MnO, (001) slab, roughly 11 Å in thickness, outermost Mn sites occupied by Co
functional: PW91
DOS within ~0.2 eV of E_F: 0.615 states/eV per atom
spin polarisation of the electronic states near the Fermi level: -17.42 %
maximum atom-resolved spin moment: 4.096 μ_B

MgPt2Al, (001) slab, thickness: approx. 10 Å, indexing: ordered cell
functional: optB88-vdW
remark: doubtful
DOS within ~0.2 eV of E_F: 0.396 states/eV per atom

CrB-type ZrNi
functional: r2SCAN
DOS within ~0.2 eV of E_F: 0.564 states/eV per atom
avg. Fermi velocity v_F: 3.512 10⁵ m/s

Cu3Ti-type Cu3Sn(100), slab thickness = 6.4 Å
functional: LDA
DOS within ~0.2 eV of E_F: 0.378 states/eV per atom

SrCu2O3(100) (space group Pmmn, No. 59), slab thickness = 6.0 Å
functional: r²SCAN+D4
remark: doubtful
DOS within ~0.2 eV of E_F: 0.584 states/eV per atom

NiAs-type VP
functional: WC
DOS within ~0.2 eV of E_F: 0.649 states/eV per atom
avg. Fermi velocity v_F: 2.346 10⁵ m/s

Pt2GeSi(010) (space group Pmc21, No. 26), slab thickness = 11.9 Å
functional: revPBE
DOS within ~0.2 eV of E_F: 0.412 states/eV per atom

MoPt, (100) slab, ~9 Å slab cut parallel to {0001} of the hexagonal parent structure, with Fe occupying the outermost Mo sites
functional: PBE
DOS within ~0.2 eV of E_F: 1.028 states/eV per atom
spin polarisation of the electronic states near the Fermi level: -19.14 %
maximum atom-resolved spin moment: 3.015 μ_B